Computed values

Within PBEsol ΔSCF on r2SCAN+rVV10 geometries, a surface Hf atom (bonded to 5 F and O; 1.8 Å below the surface's top heavy atom) of amorphous HfO2 with 6.7 F per nm² (remark: its lab check passed, but had no case like this; one small patch, and a learned potential made the glass; the surface is metastable, as it has a lower form; less sure for a transition metal in a compound) is found to have a Hf 4f7/2 binding energy shift relative to the substrate peak of 1.46 eV.
A Hf atom (in Br2HHfS; bonded to S and 2 Br, and to 2 O of the surface) of the adsorbed product of the step O-HfBr3* + H2S → O-HfBr2(SH)* + HBr (earlier: HfBr4 binds at O-H and loses Br as HBr) on (101) face of alpha-cristobalite SiO2 carrying 4.9 hydroxyls per square nanometre as single silanols (adsorbate coverage of 0.61 per nm²) was studied in HSE06 ΔSCF on r2SCAN+rVV10 geometries (remark: not checked against measurements; the product may have lower forms; less sure for a transition metal in a compound), where its Hf 4f7/2 chemical shift referenced to the hafnium atom bonded to 4 Br in the free HfBr4 molecule equals -0.99 eV.